DFT results

3C-SiC (space group F-43m), Cu on Si's site, charge -1, 2 unpaired electrons
functional: hybrid DFT (HSE06)
remark: rough, as its electronic state depends on the k-points
on-site IFC of Cu (softest axis): 8.4 eV/Å²
middle eigenvalue of the on-site force-constant matrix of Cu: 8.4 eV/Å²
on-site force constant of Cu along the stiffest direction: 13.0 eV/Å²